DFT results

HSE06 hybrid DFT gives Zn2PdO3 [Immm] (carriers: electrons) a HSE06-calculated limited DOS effective mass of electrons of 0.69 mₑ.
HSE06 hybrid DFT gives HgGa2Si6Se2 [R-3m] a HSE06-calculated limited DOS effective mass of electrons of 1.73 mₑ.